First-principles data

PBEsol run on hexagonal BeSe [P63mc], Bi(Se) defect, under -3% of biaxial strain in the (0001) plane, 1 in 18 finished: lattice parameter a = 3.511 Å, c lattice constant = 6.120 Å, average bond length at the dopant site (4 nearest neighbors) = 2.397 Å, volumetric strain based on volume per atom = 1.379 %
r2SCAN run on rhombohedral ordered Ga0.6Al0.4P(11-20) surface [R3m], 3.9 Å film finished: calculated minimum direct energy gap = 2.478 eV
r2SCAN+D3(BJ) run on Sb2Te3 [Pnma], sheet, 1 layer finished: IP = 4.94 eV
PBE+D3(BJ) run on monoclinic SnHfS2Se2 [C2/m], nanosheet, 1 layer finished: enthalpy of formation = -0.82 eV per atom
PBEsol run on tetragonal MnTl2GeTe4 [I-42m], Sn(Ge) defect, 1 in 4 finished: net μ_spin per cell = 0.002 μB, highest spin magnetic moment among all atomic sites = 3.957 μB
MACE-MPA-0 (machine-learned potential) run on triclinic MgCaGe4O10 [P1] finished: θ_D from elastic constants = 569.2 K
revPBE run on FeB-type MnB(001) surface [Pnma], 8.2 Å film (remark: doubtful: it includes the strain energy of another functional's geometry) finished: surface energy = 3.05 J m⁻²
PBE run on trigonal Sn2ZnNi(10-10) surface [P-3m1], 3.7 Å film finished: surface energy = 0.69 J m⁻²
PBE run on tetragonal FeAlCo2 [P4/mmm] finished: calculated density = 7.211 g/cm3, average nearest-neighbor distance = 2.467 Å, mean Fe–neighbor distance (8 nearest neighbors) = 2.467 Å, mean Al–neighbor distance (8 nearest neighbors) = 2.467 Å
PET-OMat-S (machine-learned potential) run on cubic ordered Sn0.375Si0.125Ge0.5 [P-43m] finished: Voigt–Reuss–Hill shear modulus = 30.34 GPa, Hill-averaged Young's modulus = 75.82 GPa, alloy formation enthalpy from the F-43m parent compounds SiGe and SnGe = 31.17 meV atom⁻¹, Poisson's ratio ν_H in the Hill approximation = 0.249, estimated Vickers hardness (empirical correlation) = 4.582 GPa, longitudinal wave speed c_L in a polycrystal = 4.248 km/s
r2SCAN run on monoclinic ZnPS3 [C2/m], Zn(P)^{0} defect, 30-atom cell finished: net μ_spin per cell = 1 μB, highest spin magnetic moment among all atomic sites = 0.129 μB
PBEsol run on ordered W0.5Mo0.5, (001)-oriented film, about 13 Å thick ({110} on the underlying cubic axes), with Nb for the outermost Mo (remark: doubtful: the result may have an error that comes from the set-up or the analysis) finished: nearest-neighbour separation between a substitutional atom and the host film = 2.726 Å
PBEsol run on tetragonal Ru2LaP2(101) surface [I4/mmm], 7.5 Å film finished: surface energy = 1.74 J m⁻²
HSE06 run on trigonal GaIn2P2Sb(11-20) surface [P3m1], 4.3 Å film finished: calculated energy band gap = 2.22 eV
r2SCAN run on PbCl2-type BaCl2(010) surface, 7.0 Å film finished: surface energy = 0.35 J m⁻²
PBEsol run on Ba2TiSnO6 [Amm2] finished: lattice parameter a = 8.060 Å, unit-cell parameter b = 5.790 Å, c lattice constant = 5.815 Å